When one N2 molecule in GeSe$_2$ glass (at the transition state in the bottleneck of one simulation cell, centered 2.4 Å from the nearest atom of the unperturbed glass, shortest contact N···Se 2.90 Å) is calculated with r2SCAN+rVV10 (remark: a learned potential made the glass; the top is approximate, as no saddle converged), the highest harmonic frequency of the guest (host atoms fixed) is 2450 cm-1, the 2nd highest harmonic vibrational wavenumber of the guest in the rigid glass is 220 cm-1, the 3rd highest guest harmonic frequency in the frozen-host approximation is 170 cm-1, the 4th largest harmonic wavenumber of the guest species with the host immobilized is 150 cm-1 and the 5th largest harmonic wavenumber of the guest species with the host immobilized is 120 cm-1. When one N2 molecule in amorphous As2Se3 (at one cell's lowest site, centred 2.93 Å from the nearest atom of the undisturbed glass, closest contact N to Se 3.33 Å, at rest) is calculated with r2SCAN+rVV10 (remark: a learned potential made the glass), the highest harmonic frequency of the guest (host atoms fixed) is 2480 cm-1, the 2nd highest harmonic vibrational wavenumber of the guest in the rigid glass is 110 cm-1, the 3rd highest guest harmonic frequency in the frozen-host approximation is 80 cm-1, the 4th largest harmonic wavenumber of the guest species with the host immobilized is 70 cm-1 and the 5th largest harmonic wavenumber of the guest species with the host immobilized is 70 cm-1. We ran r2SCAN+rVV10 on one NO molecule in TiSi$_2$O$_6$ glass (static geometry at the minimum-energy site of one simulation cell, centre 2.79 Å from the closest atom of the guest-free glass, closest contact N···Ti = 2.64 Å) (remark: a learned potential made the glass; the search can miss sites where the gas takes an electron or reacts) and found that its highest harmonic frequency of the guest (host atoms fixed) is 2000 cm-1, its 2nd highest harmonic vibrational wavenumber of the guest in the rigid glass is 200 cm-1, its 3rd highest guest harmonic frequency in the frozen-host approximation is 160 cm-1, its 4th largest harmonic wavenumber of the guest species with the host immobilized is 110 cm-1, its 5th largest harmonic wavenumber of the guest species with the host immobilized is 70 cm-1 and its 6th largest harmonic wavenumber of the guest species with the host immobilized is 50 cm-1. When one triplet O2 molecule in amorphous Y2O3 (at one cell's lowest site, centred 2.05 Å from the nearest atom of the undisturbed glass, closest contact O to O 2.58 Å, at rest) is calculated with r2SCAN+rVV10 (remark: a learned potential made the glass; bonds of the glass change; the search can miss sites where the gas takes an electron or reacts; the gas is partly an ion, which semilocal DFT favours), the highest harmonic frequency of the guest (host atoms fixed) is 1320 cm-1, the 2nd highest harmonic vibrational wavenumber of the guest in the rigid glass is 240 cm-1, the 3rd highest guest harmonic frequency in the frozen-host approximation is 190 cm-1, the 4th largest harmonic wavenumber of the guest species with the host immobilized is 180 cm-1, the 5th largest harmonic wavenumber of the guest species with the host immobilized is 150 cm-1 and the 6th largest harmonic wavenumber of the guest species with the host immobilized is 120 cm-1.